Task: estimate the DFT (PBEsol) result for the (100) surface of Hf2Ge [I4/mcm] (13.1 Å film).
Answer: workfunction 3.1 eV

Task: estimate the SCAN+rVV10 result for a Cd_{i}^× center in Cs2Cd2SPo2 [C2/m] (28-atom cell, from the pure elements) (remark: doubtful: it includes the strain energy of another functional's geometry).
Answer: ΔE_f 1.4 eV

Q: What does HSE06 hybrid DFT give for the (100) face of Hg5Se3Te2 [Imm2] (8.9 Å film) (remark: doubtful: the cells may differ in a second way, such as a distortion that only some of them made, so their differences needn't come from the stated change)?
A: The calculated minimum direct band gap is 1.316 eV.

Task: estimate the HSE06+D3 result for a sheet of Sn3ZnO4 [Amm2] (2 layers).
Answer: average nearest-neighbour interatomic distance 2.092 Å, separation of the outermost nuclei along the surface normal 7.282 Å and average interlayer distance d 4.867 Å